According to rev-vdW-DF2, AlH(N(CH3)2)2 adsorbed on Al-terminated RuAl(100) (remark: this method missed its lab check) has a chemisorption or physisorption energy (negative if bound) of -3.33 eV and a formation energy w.r.t. Al(s) + CH4(g) + NH3(g) + H2(g) of 0.32 eV.